Computed values

1. O dangling bond (backed by one Si) near the interface of SiO2 on 3C-SiC(001), 3.6 Å into the amorphous SiO2 from interface 1: hybrid DFT (HSE06) (remark: one site in one model; its depth differs with its charge; this method missed its lab check) transition level above valence band of 3C-SiC (0/-1) 1.29 eV